Calculated properties

L12 Ni3Ge by MACE-MPA-0 (machine-learned potential) → volume per atom 11.4 Å³/atom